DFT results

CuFeI$_{4}$ (I$\bar{4}$, tetragonal); r2SCAN (remark: not the ground state); density 4.652 g/cm3; average nearest-neighbour interatomic distance 2.573 Å; unit-cell parameter a 6.244 Å; c-axis lattice parameter 11.48 Å; average distance from the Cu site to its 4 nearest neighbors 2.598 Å
NaBC (P63/mmc); PBEsol; lowest q = 0 optical phonon frequency ν$_{opt}$ (minus sign if imaginary) 155.1 cm-1